Relaxed structures from a DFT study of Co on Ag's site at the 1/2⟨110⟩ edge dislocation in Ag (Fm-3m)

They can include metastable forms and reference structures, such as a clean host or a free molecule. Learned potentials proposed many of the starting structures, and made any amorphous part.

The defect in the perfect supercell (Ag287Co, net moment 1.6 μB), relaxed in PBEsol with the first 48 atoms held:
288
Lattice="22.9323 0 0 11.4661 21.0646 0 0 0 9.93" pbc="T T T"
Ag 5.733 7.022 0
Ag 8.6 7.022 0
Ag 11.466 7.022 0
Ag 14.333 7.022 0
Ag 10.033 2.341 0.828
Ag 18.633 9.362 0.828
Ag 21.499 9.362 0.828
Ag 24.366 9.362 0.828
Ag 21.499 16.384 0.828
Ag 8.6 4.681 1.655
Ag 11.466 4.681 1.655
Ag 20.066 11.703 1.655
Ag 22.932 11.703 1.655
Ag 10.033 0 2.483
Ag 7.166 7.022 2.483
Ag 10.033 7.022 2.483
Ag 12.899 7.022 2.483
Ag 21.499 14.043 2.483
Ag 17.199 9.362 3.31
Ag 20.066 9.362 3.31
Ag 22.932 9.362 3.31
Ag 25.799 9.362 3.31
Ag 10.033 4.681 4.138
Ag 21.499 11.703 4.138
Ag 5.733 7.022 4.965
Ag 8.6 7.022 4.965
Ag 11.466 7.022 4.965
Ag 14.333 7.022 4.965
Ag 10.033 2.341 5.793
Ag 18.633 9.362 5.793
Ag 21.499 9.362 5.793
Ag 24.366 9.362 5.793
Ag 21.499 16.384 5.793
Ag 8.6 4.681 6.62
Ag 11.466 4.681 6.62
Ag 20.066 11.703 6.62
Ag 22.932 11.703 6.62
Ag 10.033 0 7.448
Ag 7.166 7.022 7.448
Ag 10.033 7.022 7.448
Ag 12.899 7.022 7.448
Ag 21.499 14.043 7.448
Ag 17.199 9.362 8.275
Ag 20.066 9.362 8.275
Ag 22.932 9.362 8.275
Ag 25.799 9.362 8.275
Ag 10.033 4.681 9.103
Ag 21.499 11.703 9.103
Ag 8.598 -0.001 0
Ag 11.468 -0.001 0
Ag 17.201 7.019 0.001
Ag 20.067 7.018 0.002
Ag 22.932 7.018 0.003
Ag 25.797 7.019 0
Ag 17.199 14.044 0.001
Ag 20.066 14.044 0
Ag 22.933 14.044 0.001
Ag 25.8 14.044 0.001
Ag 14.319 21.058 -0.001
Ag 25.806 21.062 -0.001
Ag 28.68 21.058 0
Ag 1.425 2.326 0.828
Ag 4.295 2.337 0.827
Ag 7.164 2.339 0.827
Ag 12.902 2.339 0.827
Ag 15.77 2.337 0.827
Ag 18.641 2.326 0.829
Ag 21.499 2.325 0.832
Ag 7.167 9.365 0.826
Ag 10.033 9.366 0.825
Ag 12.899 9.365 0.826
Ag 15.767 9.361 0.827
Ag 27.231 9.361 0.827
Ag 10.033 16.428 0.791
Ag 12.901 16.383 0.825
Ag 15.763 16.385 0.827
Ag 18.63 16.385 0.828
Ag 24.368 16.385 0.829
Ag 27.236 16.384 0.828
Ag 30.098 16.383 0.826
Ag 11.441 18.724 1.617
Ag 31.561 18.724 1.616
Ag 2.864 4.677 1.655
Ag 5.731 4.679 1.655
Ag 14.334 4.679 1.655
Ag 17.201 4.676 1.656
Ag 20.067 4.673 1.659
Ag 22.931 4.673 1.659
Ag 8.6 11.71 1.65
Ag 11.466 11.71 1.651
Ag 14.334 11.703 1.653
Ag 17.199 11.703 1.655
Ag 25.799 11.704 1.655
Ag 28.665 11.703 1.653
Ag 14.317 18.722 1.651
Ag 17.191 18.724 1.655
Ag 20.063 18.724 1.655
Ag 22.935 18.724 1.655
Ag 25.808 18.723 1.655
Ag 28.682 18.721 1.651
Ag 7.163 -0.001 2.481
Ag 12.903 -0.001 2.481
Ag 21.499 -0.001 2.496
Ag 4.299 7.02 2.483
Ag 15.767 7.02 2.483
Ag 18.634 7.019 2.484
Ag 21.499 7.018 2.485
Ag 24.365 7.019 2.484
Ag 12.9 14.045 2.478
Ag 15.764 14.045 2.483
Ag 18.632 14.044 2.483
Ag 24.367 14.044 2.483
Ag 27.234 14.045 2.483
Ag 30.099 14.044 2.479
Ag 10.033 14.058 2.469
Ag 12.888 21.057 2.483
Ag 15.758 21.062 2.48
Ag 27.24 21.061 2.481
Ag 30.11 21.057 2.483
Ag 2.862 2.337 3.309
Ag 5.73 2.339 3.309
Ag 8.598 2.34 3.31
Ag 11.467 2.34 3.31
Ag 14.336 2.338 3.31
Ag 17.203 2.337 3.309
Ag 20.067 2.336 3.319
Ag 22.931 2.336 3.319
Ag 5.733 9.363 3.309
Ag 8.6 9.365 3.308
Ag 11.466 9.365 3.308
Ag 14.333 9.363 3.309
Ag 11.463 16.391 3.294
Ag 14.327 16.386 3.311
Ag 17.195 16.385 3.312
Ag 20.065 16.385 3.311
Ag 22.934 16.384 3.311
Ag 25.803 16.385 3.312
Ag 28.671 16.385 3.312
Ag 31.535 16.39 3.295
Ag 4.298 4.68 4.138
Ag 7.166 4.681 4.137
Ag 12.901 4.681 4.137
Ag 15.768 4.679 4.138
Ag 18.633 4.679 4.141
Ag 21.499 4.676 4.144
Ag 24.365 4.679 4.14
Ag 7.167 11.705 4.135
Ag 10.033 11.708 4.131
Ag 12.899 11.705 4.135
Ag 15.764 11.705 4.137
Ag 18.632 11.703 4.138
Ag 24.366 11.703 4.138
Ag 27.234 11.704 4.138
Ag 12.883 18.724 4.138
Ag 15.756 18.725 4.137
Ag 18.628 18.724 4.138
Ag 21.499 18.724 4.138
Ag 24.37 18.724 4.138
Ag 27.242 18.724 4.138
Ag 30.115 18.724 4.137
Ag 32.965 18.724 4.138
Ag 2.861 -0.001 4.964
Ag 5.729 -0.001 4.963
Ag 8.598 0 4.965
Ag 11.467 -0.001 4.965
Ag 14.336 -0.001 4.964
Ag 17.199 7.021 4.966
Ag 20.066 7.02 4.968
Ag 22.932 7.02 4.968
Ag 25.799 7.022 4.966
Ag 8.601 14.049 4.957
Ag 11.465 14.048 4.957
Ag 14.329 14.048 4.966
Ag 17.196 14.046 4.966
Ag 20.065 14.044 4.966
Ag 22.933 14.044 4.966
Ag 25.802 14.045 4.966
Ag 28.669 14.047 4.966
Ag 11.463 21.058 4.981
Ag 28.671 21.062 4.964
Ag 31.535 21.058 4.981
Ag 1.433 2.34 5.796
Ag 4.298 2.34 5.793
Ag 7.165 2.34 5.792
Ag 12.9 2.34 5.792
Ag 15.768 2.339 5.793
Ag 18.632 2.339 5.797
Ag 21.499 2.326 5.807
Ag 7.167 9.365 5.792
Ag 10.033 9.366 5.791
Ag 12.898 9.365 5.792
Ag 15.765 9.364 5.792
Ag 27.233 9.364 5.792
Ag 10.033 16.385 5.779
Ag 12.888 16.392 5.792
Ag 15.758 16.387 5.795
Ag 18.629 16.385 5.794
Ag 24.37 16.385 5.795
Ag 27.24 16.387 5.795
Ag 30.11 16.392 5.793
Ag 2.867 4.681 6.622
Ag 5.733 4.681 6.62
Ag 14.333 4.681 6.62
Ag 17.198 4.681 6.623
Ag 20.066 4.675 6.625
Ag 22.932 4.675 6.625
Ag 8.601 11.711 6.616
Ag 11.465 11.711 6.617
Ag 14.331 11.708 6.62
Ag 17.198 11.705 6.62
Ag 25.801 11.705 6.62
Ag 28.668 11.707 6.62
Ag 14.317 18.727 6.624
Ag 17.191 18.725 6.62
Ag 20.063 18.724 6.621
Ag 22.935 18.724 6.621
Ag 25.807 18.725 6.621
Ag 28.682 18.726 6.624
Ag 11.438 18.725 6.659
Ag 31.558 18.725 6.659
Ag 1.434 0.002 7.449
Ag 4.296 0 7.448
Ag 7.164 -0.001 7.447
Ag 12.902 -0.001 7.447
Ag 15.769 -0.001 7.448
Ag 4.301 7.023 7.448
Ag 15.765 7.024 7.448
Ag 18.633 7.019 7.45
Ag 24.365 7.019 7.449
Ag 15.762 14.047 7.448
Ag 18.63 14.045 7.448
Ag 24.368 14.045 7.449
Ag 27.237 14.047 7.449
Ag 10.033 14.059 7.443
Ag 12.891 14.058 7.447
Ag 30.107 14.058 7.447
Ag 18.631 0.001 7.45
Ag 21.499 7.018 7.45
Ag 32.965 21.021 7.484
Ag 2.866 2.34 8.278
Ag 5.732 2.34 8.275
Ag 8.599 2.34 8.275
Ag 11.466 2.34 8.275
Ag 14.333 2.34 8.275
Ag 17.2 2.339 8.278
Ag 20.069 2.325 8.281
Ag 22.929 2.325 8.281
Ag 5.735 9.365 8.275
Ag 8.6 9.366 8.273
Ag 11.465 9.367 8.273
Ag 14.331 9.365 8.275
Ag 11.439 16.426 8.282
Ag 14.319 16.391 8.275
Ag 17.192 16.387 8.277
Ag 20.064 16.385 8.276
Ag 22.934 16.385 8.276
Ag 25.806 16.386 8.277
Ag 28.68 16.391 8.276
Ag 31.558 16.427 8.282
Ag 4.299 4.681 9.103
Ag 7.166 4.681 9.103
Ag 12.9 4.681 9.103
Ag 15.766 4.68 9.104
Ag 18.635 4.673 9.106
Ag 21.499 4.673 9.107
Ag 24.363 4.674 9.105
Ag 7.169 11.71 9.1
Ag 10.033 11.712 9.098
Ag 12.897 11.711 9.1
Ag 15.766 11.704 9.101
Ag 18.632 11.703 9.102
Ag 24.366 11.703 9.103
Ag 27.233 11.703 9.102
Ag 12.845 18.724 9.102
Ag 15.747 18.725 9.102
Ag 18.626 18.725 9.103
Ag 21.499 18.724 9.103
Ag 24.372 18.724 9.103
Ag 27.251 18.724 9.103
Ag 30.154 18.725 9.103
Co 32.965 18.725 9.102
Ag 5.726 -0.002 9.928
Ag 14.332 14.045 9.928
Ag 28.666 14.045 9.928
Ag 8.603 14.059 9.924
Ag 11.463 14.059 9.924
Ag 31.559 21.023 9.923
Ag 34.373 21.022 9.923
